Computed values

Q: What does r2SCAN+U give for the yttrium manganese aluminum oxide YMnAlO5 in Pbam (T/K = 600)?
A: The 50% quantile of the κ_L-weighted phonon frequency distribution is 89 cm^-1 and the 90% quantile of the κ_L-weighted phonon frequency distribution is 276 cm^-1.

Task: estimate the r2SCAN result for Li7 O6 Sb1 in R3.
Answer: avg. on-site spring constant k of Li 87 N/m, avg. on-site spring constant k of Sb 610 N/m and avg. on-site spring constant k of O 195 N/m